{"formula": "SrSiO3", "sg": "Pm-3m", "expt.": "SrSiO3 (hexagonal): formation enthalpy = -1646 kJ/mol, or -3.412 eV/atom", "xc": "GAM", "formation energy from the elements [eV atom⁻¹]": -2.3}
{"formula": "In3Al2PSb4", "sg": "C2", "xc": "DFT (r2SCAN)", "formation energy from the elements [eV atom⁻¹]": -0.3}
{"formula": "tetragonal K2O8IBr", "sg": "I-4m2", "xc": "DFT (LDA)", "remark": "doubtful: it includes the strain energy of another functional's geometry", "formation energy from the elements [eV atom⁻¹]": -0.6}
{"formula": "orthorhombic Cu2CdSiO4", "sg": "Ama2", "xc": "DFT (PBEsol)", "formation energy from the elements [eV atom⁻¹]": -1.2}
{"formula": "ZrRuFeSi", "sg": "F-43m", "xc": "RPA@r²SCAN", "formation energy from the elements [eV atom⁻¹]": -0.5}
{"formula": "rhombohedral calcium manganese fluoride CaMnF6", "sg": "R-3", "xc": "hybrid DFT (HSE06)", "remark": "doubtful: it relaxed to a cell whose proportions differ from the given one's by over 8%", "formation energy from the elements [eV atom⁻¹]": -3.1}
{"formula": "cubic U-Ag-Cu compound UAgCu4", "sg": "F-43m", "xc": "DFT (r2SCAN)", "remark": "not the ground state; doubtful", "formation energy from the elements [eV atom⁻¹]": 0.0}
{"formula": "monoclinic RuTeSe", "sg": "P2/m", "xc": "PET-OMat-S (machine-learned potential)", "formation energy from the elements [eV atom⁻¹]": -0.3}
{"formula": "cubic rubidium rhodium hydride Rb3RhH6", "sg": "Fm-3m", "xc": "DFT (PBEsol)", "formation energy from the elements [eV atom⁻¹]": -0.3}
{"formula": "tetragonal La-Pt-Pd-Al compound LaPtPdAl2", "sg": "P4/nmm", "xc": "DFT (PBEsol)", "formation energy from the elements [eV atom⁻¹]": -1.0}
{"formula": "trigonal Pb3ZnS2Se2", "sg": "P3m1", "xc": "MACE-MPA-0 (machine-learned potential)", "formation energy from the elements [eV atom⁻¹]": -0.4}
{"formula": "monoclinic C8H4Cl2O2", "sg": "C2/c", "xc": "r²SCAN+D3(BJ)-ATM", "remark": "doubtful: it includes the strain energy of another functional's geometry", "formation energy from the elements [eV atom⁻¹]": -0.2}
{"formula": "trigonal barium aluminum titanium oxide BaAl2Ti2O8", "sg": "P-3", "xc": "DFT (r2SCAN)", "formation energy from the elements [eV atom⁻¹]": -3.4}
{"formula": "orthorhombic Ni-Pt compound Ni4Pt3", "sg": "Imm2", "xc": "DFT (PBEsol)", "formation energy from the elements [eV atom⁻¹]": 0.0}
{"formula": "TaCo", "sg": "Cmcm", "xc": "r²SCAN+rVV10", "remark": "doubtful: it includes the strain energy of another functional's geometry", "formation energy from the elements [eV atom⁻¹]": -0.2}
{"formula": "C3H3P7S3", "sg": "P-1", "xc": "rVV10", "formation energy from the elements [eV atom⁻¹]": 0.1}